## Ni₄RhTa (space group No. 216), (001) biaxial strain, ε = +0.75%
DFT-r2SCAN results
density of states within about 0.2 eV of the Fermi level: 1.042 states/eV per atom
energy relative to the unstrained cell: 1.870 meV/atom
mean in-plane stress, positive in tension: 3.236 GPa

## HfSi₄C₃Ge₂ (space group No. 8)
DFT-HSE06 results
calculated band gap: 0.00 eV

## Pt4Sb (space group I4/m)
TM results
density of states within about 0.2 eV of the Fermi level: 0.825 states/eV per atom

## NiCo₃AgNb (space group No. 160), (0001) biaxial strain, ε = +1.5%
WC results
density of states within about 0.2 eV of the Fermi level: 1.098 states/eV per atom
spin polarisation near the Fermi level: -46.55 %
largest spin moment on one atom: 1.044 μB

## ordered Cd₀.₅Zn₀.₅S (space group No. 115), ε_[001] = +0.8%, uniaxial
Stillinger-Weber (force field) results
volume: 22.2 Å³/atom

## Na2PH (space group I4mm)
MS2 results
electron effective mass: 0.49 m_e

## Al₆N₂P₂SbAs (space group No. 1)
DFT (LDA) results
remark: doubtful: it includes the strain energy of another functional's geometry
formation energy: -0.68 eV/atom

## HfK₂Cl₄Br₂ (space group No. 87)
DFT-PBEsol results
remark: doubtful
electron effective mass: 1.86 m_e

## Ni₂Ta₃ (space group No. 139)
DFT-HSE06 results
calculated band gap: 0.00 eV

## hexagonal LiO, (0001) biaxial strain, ε = -0.8%
DFT-PBEsol results
lowest optical phonon at the zone centre (negative if imaginary): 135.2 cm⁻¹
lattice thermal conductivity across the c axis at 300 K: 7.659 W/(m K)

## ZrScPSe (space group No. 160)
PET-MAD-S 1.6 (machine-learned potential) results
bulk modulus: 95 GPa

## ZrMo2O8 (space group C2/c), -2% uniaxial strain along [100]
DFT-PBEsol results
energy relative to the unstrained cell: 1.422 meV/atom
uniaxial stress, positive in tension: -1.667 GPa

## LaSrS₂F (space group No. 129)
r2SCAN+SOC results
electron effective mass: 0.48 m_e

## GaAl3AsSb3 (space group Amm2), at 4 GPa
DFT-PBEsol results
calculated band gap: 0.00 eV

## SnAl₂CaO₆ (space group No. 146)
WC results
calculated band gap: 2.64 eV

## TaWNb2P4 (space group Fmm2)
DFT-r2SCAN results
volume: 15.5 Å³/atom